A substitutional Ga atom (GaCo) in hcp Co (P63/mmc, No. 194) was studied in DFT (PBEsol), where its local moment on the solute equals -0.1 μB and its change in the total moment from the defect equals -3.0 μB.
A Ga atom (in CH4GaO; bonded to C and O, and to 2 O of the surface) of the adsorbed product of the step O-GaMe2* + H2O → O-GaMe(OH)* + CH4 (earlier: GaMe3 binds at O-H and loses Me as CH4) on a-InGaZnO4 with OH coverage of 6.9 nm⁻² (coverage 0.86 per nm²) was studied in HSE06 ΔSCF on r2SCAN+rVV10 geometries (remark: its lab check passed, but had no case like this; one small patch, and a learned potential made the glass; the surface is metastable, as it has a lower form; the product may have lower forms), where its core-level Ga 2p3/2 binding-energy shift (relative to the substrate's own line) equals 0.71 eV.
cyclo[CH2CH2CH2CH2CH] on the Si termination of PtSi(011) (axis setting b < a < c) was studied in optB88-vdW//rev-vdW-DF2 (remark: the same calculation in rev-vdW-DF2 missed its lab check), where its formation energy (against CH4(g) and H2(g)) equals 2.54 eV.
Within ωB97M-V//r2SCAN+rVV10, the reaction [C4H11O2Si]* + Mo(CO)6 → [C4H11O2Si]Mo(CO)5* + CO at a full inhibitor layer of butyltrihydroxysilane (bound by Si(nBu)(OH)3 + H* → SiC4H11O2* + H2O; 2.8 per nm²), less one molecule per cell, on amorphous SiO2 with 4.1×10¹⁴ OH/cm² (1.45 nm² cell) (remark: not checked against measurements; one patch of a glass that a learned potential made; the slab has a lower form) is found to have a transition-state energy (relative to the separated reactants) of 0.48 eV, an activation barrier (from the adsorbed state) of 1.35 eV, a reaction energy (from the separated reactants to the adsorbed products) of 0.02 eV and a reaction energy (from the separated reactants to the separated products) of 0.02 eV.
A pair made of N-site C and Si-site P (CN–PSi) in β-Si3N4 (P63/m, No. 176) (charge +1, spin 1/2, on the N site with 3 Si at a mean 1.73 Å, about Cs symmetry, nucleus: Si with 4 N at 1.73 to 1.75 Å, 3.4 Å from the atom with the most spin, mean of 2 alike) was studied in HSE06 hybrid DFT (remark: the isotropic part lacks core polarization), where its isotropic ²⁹Si hyperfine coupling a equals 2.34 MHz and its axial ²⁹Si hyperfine coupling b (A∥ = a + 2b) equals -0.48 MHz.
Be-doped monoclinic Hf0.5Zr0.5O2 (P21/c) with Be on 3.12% of cation sites and charge-compensating vacancies on 1.56% of O sites (clamped to the polar phase's (001) plane at -2% biaxial strain, in its own lowest orientation, one quasi-random Zr16Hf15BeO63 cell) was studied in r2SCAN+rVV10, where its monoclinic angle equals 97.8 degrees, its volume per cation site equals 33.54 Å³ and its mean in-plane stress (positive if tensile) equals -9.2 GPa.
Within r2SCAN on HSE06 geometries, a vanadium interstitial in Si (charge 0, spin 5/2, about Td symmetry, nucleus: V with 10 Si at 2.49 to 2.73 Å, part of the defect and with the most spin) (remark: the ground state is unsure) is found to have a net spin on the atom (in its Voronoi cell) of 2.714 electrons.
the gas-phase dissociative electron attachment e⁻ + MoOCl2 → MoCl2⁻ + O was studied in CCSD(T)//ωB97X-D3(BJ) (remark: not checked against measurements; a large triples correction), where its thermochemical threshold energy at 0 K equals 4.35 eV.
Within PBE0-D3(BJ), gaseous OsO2 is found to have an energy of the broken-symmetry singlet relative to the triplet of 24.1 kJ/mol.
Within RPBE, Ta2Si (I4/mcm, No. 140) (remark: not checked against measurements) is found to have a product ρλ of resistivity and mean free path (constant mean free path, along a) of 18.5 ×10⁻¹⁶ Ω m², a product ρλ of resistivity and mean free path (constant mean free path, along c) of 14.5 ×10⁻¹⁶ Ω m² and a product ρλ of resistivity and mean free path (constant mean free path, averaged over directions) of 17.0 ×10⁻¹⁶ Ω m².
Ru adatom (single) on Ru(0001), top layer Ru_3W in composition was studied in DFT (PBEsol) (remark: not checked against measurements; the added element's arrangement is assumed), where its hopping diffusion barrier in the easiest direction equals 0.638 eV.
the gas-phase dissociative electron attachment e⁻ + GaMe2(OSiMe3) → GaMe(OSiMe3)⁻ + CH3 was studied in B2GP-PLYP-D3(BJ)//ωB97X-D3(BJ) (remark: not checked against measurements), where its thermochemical threshold energy at 0 K equals 1.59 eV.